Computed values

* Tc–W pair (neutral atoms, isolated), lowest electronic state found, relative to the separate atoms: scalar-relativistic LDA (remark: not checked against measurements; lacks spin-orbit coupling, which matters here) E_int at R = 1.1 Å 123.3 eV, E_int at R = 1.2 Å 70.36 eV, E_int at R = 1.3 Å 38.01 eV, E_int at R = 1.4 Å 18.26 eV, E_int at R = 1.5 Å 6.398 eV, E_int at R = 1.6 Å -0.518 eV
* an isolated pair of neutral Hg atoms, lowest electronic state found, relative to the separate atoms: scalar-relativistic Hartree-Fock (remark: not checked against measurements) E_int at R = 1 Å 399.9 eV, E_int at R = 1.1 Å 260.8 eV, E_int at R = 1.2 Å 171.8 eV, E_int at R = 1.3 Å 115.1 eV, E_int at R = 1.4 Å 77.81 eV, E_int at R = 1.5 Å 52.11 eV
* alpha-quartz silicon(IV) oxide, O-O pair (O_i–O_i), charge +1, spin 1/2, about C2 symmetry, nucleus: Si with 4 O at 1.59 to 1.64 Å, 2.82 Å from the atom with the most spin, mean of 2 alike: r²SCAN on HSE06 geometries spin-up minus spin-down electron count in the atom's Voronoi cell 0.002 electrons
* pristine TiN(100), 1,3-dimethylimidazol-2-ylidene adsorbed, 1.16 nm² cell, gas at 10 Pa: transition-state theory on r²SCAN+rVV10 (remark: not checked against measurements) log10 of the equilibrium fractional coverage by the intact molecule at 250 °C, ignoring reactions -0.1
* beta-trisilicon tetranitride, P replacing Si, charge -1: r²SCAN (remark: such values missed their lab check) average initial-state N 1s core-level shift (CLS, binding-energy scale) from pristine bulk for 2 atoms in the shell 1.6 Å from the defect center, lower in value of the shell's 2 environments -0.21 eV, initial-state N 1s core-level binding energy shift relative to the pristine crystal for an atom 1.6 Å from the defect center (higher value of 2 inequivalent site types at that distance) -0.14 eV, N 1s binding energy shift relative to defect-free bulk in the initial-state approximation (single atom 2.5 Å from the defect centre) -2.92 eV, average initial-state Si 2p core-level shift (CLS, binding-energy scale) from pristine bulk for 4 atoms in the shell 2.9 Å from the defect center, lower in value of the shell's 2 environments -0.39 eV, Si 2p BE(defective) − BE(pristine), initial state only, 2-atom mean for the higher-valued of 2 kinds of site at 2.9 Å from the defect centre -0.29 eV, N 1s binding energy shift relative to defect-free bulk in the initial-state approximation (single atom 3.0 Å from the defect centre) -0.34 eV
* hcp Ru(0001) / 15.9 O atoms per nm² / fcc Rh(111) junction, listed from the bottom up, strained by up to 0.3%, close-packed rows parallel: LAK + Landauer transport (remark: the same calculation in r2SCAN missed its lab check on sharp joins of pure metals; an idealized interface) AR 0.964 fΩ m², average reflection probability R for electrons incident from the lower Ru side 60.9 %, average electron reflection coefficient, incident from the top Rh 69.4 %, G/A (Landauer) 0.6758 ×10¹⁵ S/m²
* amorphous Ga-Zn-O with Ga:Zn = 1:1, O atom (bonded to 1 Ga and 2 Zn; 3.28 Å from the defect) at an O vacancy (charge +2; the missing O was bonded to 1 Ga and 3 Zn; nearest metals Ga at 2.5 Å, Zn at 2.6 Å, Zn at 2.7 Å, Zn at 2.8 Å and Ga at 3.6 Å): r²SCAN (remark: not checked against measurements; a learned potential made the glass; includes a lasting rearrangement of the glass; without the cell's charged background, about 0.2 eV higher per unit of positive charge; with the core hole its sign may differ) initial-state O 1s core-level shift (CLS) from the mean O binding energy in the defect-free film 0.50 eV, O 1s binding energy shift in the initial-state approximation, relative to the same atom without the defect 0.39 eV
* reaction SiHCl2* → SiHCl* + Cl* on Si-terminated ZrSi2(021) (axes c < a < b): rev-vdW-DF2 (remark: not checked against measurements) energy of reaction with all species adsorbed separately -0.60 eV
* free-standing monolayer 2H-MoSe2: r²SCAN+rVV10 (remark: such values missed their lab check) E_VBM vs. vacuum -5.58 eV
* the reaction HCOOH* → COOH* + H* on Co(0001): rev-vdW-DF2 (remark: the barrier may be far too high, as the path may not begin at the reactant's lowest pose) C-H separation at the saddle point for the dissociating bond 1.29 Å, magnitude of the imaginary vibrational wavenumber at the saddle point, slab kept rigid 69 cm-1, transition-state net Bader charge of the adsorbate -0.50 e, zero-point energy contribution to the forward activation barrier -0.10 eV
* gaseous MoS3⁺, doublet, rearranged, cation of: molybdenum trisulfide: ωB97X-D3(BJ) zero-point energy EZP 0.134 eV
* clean Al(111), C atom (in CH3; bonded to 3 H, and to Al of the surface) of reacted GaMe3 (split into C2H6Ga (on Al) and CH3 (on Al)), coverage 0.91 per nm²: r²SCAN+rVV10 (remark: other products may be lower) internuclear distance of the carbon-hydrogen bond 1.09 Å, distance from adsorbate C to the bonded surface Al atom 2.00 Å, height z (z = 0 at the top heavy atom of the adsorbate-free surface) 2.7 Å
* polar dissociation of an isolated WO(NH2)2 molecule to WO(NH2)⁺ and NH2⁻ by electron impact: B2GP-PLYP-D3(BJ)//ωB97X-D3(BJ) (remark: not checked against measurements; a ground state's spin is unsure) reaction threshold energy from thermochemistry at 0 K 11.63 eV
* gas-phase reaction Sb(NEtMe)3 + H2O → Sb(NEtMe)2(OH) + HNEtMe: transition-state theory on ωB97M-V//PBE0-D3(BJ) (remark: not checked against measurements; the barrier from the reactants' complex may be much higher) log10(k′/s⁻¹), with k′ the pseudo-first-order rate constant at 100 Pa co-reactant and 200 °C -1.1, log10(k′/s⁻¹), with k′ the pseudo-first-order rate constant at 100 Pa co-reactant and 300 °C -0.5, log10(k′/s⁻¹), with k′ the pseudo-first-order rate constant at 100 Pa co-reactant and 400 °C -0.1
* Σ37 (743)[-111] symmetric tilt grain boundary in CsCl-type IrAl: r²SCAN (remark: may depend on the cell's size) largest cavity radius, center to nearest nucleus 2.15 Å
* the reaction cyclo[CCH(O)CH2CH2CCHCH2CH]* → cyclo[CCH(O)CH2CH2CCHCHCH]* + H* on Rh(111): harmonic transition-state theory on RPBE//rev-vdW-DF2 log10 of the forward rate coefficient in s⁻¹ at 200 °C 7.7, log10 of the forward rate coefficient in s⁻¹ at 300 °C 8.6, log10 of the forward rate coefficient in s⁻¹ at 400 °C 9.3, log₁₀(k_−1/s⁻¹), reverse step, per site with θ = 1 for each reacting adsorbate, T = 300 °C 2.6
* molybdenum (Mo) [Im-3m, no. 229], P substitutional: r²SCAN (remark: the same calculation in PBEsol missed its lab check) V_rel -4.6 Å^3, dE_f/dε for biaxial strain in the (110) plane, tension positive 86 meV/%, ∂E_form/∂ε for [100] uniaxial loading with free lateral relaxation, tensile strain positive 39 meV/%
* osmium (Os) [P63/mmc, no. 194], slip by 1/3[-12-10] on the (10-10) plane, under 2% compressive biaxial strain in the plane: RPBE on r²SCAN geometries (remark: not checked against measurements) γ_usf with in-plane atomic positions held fixed and relaxation along the plane normal 1249 mJ/m²
* hydrogen-covered silicon (110) surface, reaction PH3(g) + H* → PH2* + H2(g) (exchange with a surface group; the two bonds swap partners) at a surface Si atom, 1.25 nm² cell: RPBE//r²SCAN+rVV10 (remark: not checked against measurements) adsorption energy prior to reaction, negative for binding 0.07 eV, energy change on going from the separated reactants to the separated products 0.15 eV, pre-desorption reaction energy, from separated reactants to adsorbed products 0.16 eV, desorption energy of the gas-phase product -0.01 eV
* free-standing (110) slab of tetragonal (P42/nmc) ZrO2 with 6 cation layers, indexed on a 3.6 × 3.6 × 5.2 Å cell, with 4 H2O taken up on each face per 26 Å² cell: r²SCAN on r²SCAN+rVV10 geometries (remark: not checked against measurements) E_rel w.r.t. monoclinic P21/c bulk and H2O(g) at 0 K -206.9 meV per cation, parent-crystal ΔE vs. bulk monoclinic (P21/c) 79.8 meV per cation
* rupture of the Si–N linkage of Si(OH)3–N(SiH3)2 (a molecular model of silicon nitride) on reaction with the F⁻ ion in water, 3 further explicit waters, etchant at 1 mol/L, an alternative to the lowest path found, associative path: DLPNO-CCSD(T)/CBS//B3LYP-D4 plus ωB97M-V/SMD solvation (remark: this method missed its lab check; ωB97M-V's Si-N barriers are far below those from measured etch rates) Gibbs energy of activation at 25 °C taken as the largest increase from the reactants or any preceding minimum 93.4 kJ/mol
* La vacancy on the La-terminated C15-Al2La(331) surface, ideal cut, lowest-energy termination: r²SCAN (remark: not checked against measurements; this ideal face wouldn't be stable in equilibrium) effective formation energy with chemical potentials set by the stoichiometric bulk crystal at 300 °C 1.01 eV
* Ti at the coincidence interface of Mo(001) with TiN(001), one solute atom per 0.79 nm², matched at 8:9 surface cells, rotated by 45°, TiN strained by -0.7% and -0.7%: r²SCAN (remark: this method missed its lab check; an idealized interface, with no sites tried inside the TiN) Δ(2γ_int) per solute atom in the Rice-Wang model, solute on the TiN fracture surface (negative = embrittling) 3.43 eV, segregation-induced change in W_sep per unit area (solute staying on the TiN fracture surface) 0.69 J/m2
* amorphous WO3 with 4.1 OH per nm² (a model of tungsten's native oxide) versus methylated amorphous SiO2 (a model of SiOCH), with 2.8 Si-CH3 and 1.4 OH per nm², initial uptake of bis(ethylcyclopentadienyl)ruthenium after the inhibitor butylphosphonic acid (100 Pa; a layer with a one-molecule gap in each cell wherever it stays, which leaves SiOCH with none), precursor at 10 Pa: transition-state theory on rev-vdW-DF2//r²SCAN+rVV10 (no better than guessing on published processes) (remark: this method missed its lab check on sticking probabilities; first steps on ideal surfaces, not a film's selectivity; one patch of a glass that a learned potential made; the limits are for a further step that takes 1 s or no time; the slab may have a lower form; this approach missed its lab check on selectivity; uptake on SiOCH may be too high; uptake on oxidised W is rough) lower limit of the base-10 logarithm of the rate of uptake on oxidised W relative to that on SiOCH at 150 °C 12.3, upper limit of log10 of the uptake rate on oxidized W over that on SiOCH at 150 °C 15.3
* CaTiO3 perovskite, (111) film clamped to the lattice of SrRuO3, space group Pc, pseudocubic axes a ≤ b ≤ c, single domain at 0 K and fixed strain: DFT-LDA (remark: the same calculation in r2SCAN+rVV10 missed its lab check; the cell is polar, so this may be a frozen ferroelectric's response; r2SCAN+rVV10 overestimates undoped CaTiO3's permittivity) ⟨εs⟩ 175, static relative permittivity along the film normal 175, total (electronic + ionic) dielectric constant along a 205, b-axis static dielectric constant 205, c-axis static dielectric constant 116
* gas-phase reaction [Ag(NMe2)]2 → 2 Ag(NMe2): PBE0-D3(BJ) (remark: not checked against measurements) heat of dissociation at 298 K 183.8 kJ/mol, entropy of reaction, ΔS_rxn (T = 298 K, P = 1 bar) 188 J/(mol K)
* α-Al2O3 [R-3c], C on Al's site next to Hf on Al's site, charge +2, C3 symmetry: RPBE at r²SCAN's lattice mean separation of the defect's carbon atom from 3 neighbouring oxygen atoms 1.306 Å
* amorphous mixed oxide of indium, gallium and zinc in the atomic proportions 4:1:1, In atom (bonded to 6 O at 2.06 to 2.33 Å) (the higher in coupling of 2 such), defect-free, quenched sample 4: r²SCAN (remark: such values missed their lab check, which had only other elements; a learned potential made the glass) ¹¹⁵In quadrupolar coupling constant C_Q 108 MHz, electric field gradient asymmetry parameter 0.31
* gas-phase reaction SiHMe(OEt)2 → SiMe(OEt) + EtOH: r²SCAN-D4//PBE0-D3(BJ) (remark: not checked against measurements) Δ‡H at 298 K (one step) 308.6 kJ/mol
* 2H-WS2 (P63/mmc) with Ta on 12.5% of the W sites (2.3×10²¹ cm⁻³), bulk layered crystal, periodic array of neutral dopants, at the undoped r2SCAN+rVV10 lattice, no spin-orbit coupling: r²SCAN on r²SCAN+rVV10 geometries (remark: not checked against measurements) hole–dopant scattering potential (rms matrix element × cell volume) for states 1.14 Å⁻¹ apart and 0.96 eV from the band edge 81 eV Å³
* missing germanium atom near the interface of pseudomorphic Si0.5Ge0.5 on Si(001), 2.1 Å into the Si0.5Ge0.5 from interface 1, at a site bonded to 2 Ge + 2 Si: HSE (remark: one site in one model) total spin moment in charge state -1 1 μB, d(Si–Si), shortest across the vacancy in the -1 charge state 2.73 Å, largest Hirshfeld atomic magnetic moment, on Ge, in charge state -1 0.20 μB
* non-crystalline InGaZnO4, O atom (bonded to 2 Ga and 1 Zn; 3.05 Å from the defect) at an O vacancy (charge 0; the missing O was bonded to 2 In and 2 Zn; nearest metals In at 1.7 Å, Zn at 1.8 Å, In at 2.4 Å, Ga at 3.0 Å and Zn at 3.5 Å): LAK on r²SCAN geometries (remark: such values missed their lab check; a learned potential made the glass; includes a lasting rearrangement of the glass) ¹⁷O NMR quadrupolar coupling parameter C_Q 4.01 MHz